Q: What does HSE06 (partly with r2SCAN force constants) + T-matrix and Boltzmann transport give for Br_{C} in 3C-carborundum [F-43m] (defect charge +3, carrier-phonon scattering not included) (remark: the same calculation in r2SCAN missed its lab check on dopants that give free carriers; the defect's scattering is probably a little low; may not be converged in the phonon mesh; rough, as it's largely extrapolated to long waves; from a small supercell, whose images affect the defect strongly)?
A: The κL at 300 K with 1 × 10²¹ defects/cm³ is 77.7 W/(m·K).